formula; space group; theory; remark; energy of mixing from Cu2HgPbS3Se and Cu2HgGeS3Se in the Cm structure [meV/atom]
Cu4 Ge1 Hg2 Pb1 S6 Se2; Cm; LDA; doubtful: it includes the strain energy of another functional's geometry; 12.99